DFT results

Q: What does r2SCAN+rVV10 give for the etch step (*Si)2(*SiH)Si(NH2) + H2O(g) + H2O(g) → (*Si)(*SiH)Si(NH2)(OH) + *SiH + H2O(g) (H2O breaking the Si-Si back bond, with a second H2O as the proton's relay) on Si(100)-(2×1), with one NH2 and one H on each dimer, and every NH2 on the same side of the row (1.18 nm² cell) (remark: its k-points omit Γ, so the gap may be too wide)?
A: The lowest unoccupied eigenvalue of the reacted slab, referenced to the vacuum level, with no gas-phase products present is -2.91 eV.